| crystal | space group | method | shortest distance from La to its first shell of neighbours [Å] | longest distance from La to its first shell of neighbours [Å] |
|---|---|---|---|---|
| KRbLaYTe4 | P2/m | DFT-HSE06 | 3.215 | 3.228 |
| monoclinic BiLaNa2S4 | No. 10 | DFT-r2SCAN | 2.883 | 2.894 |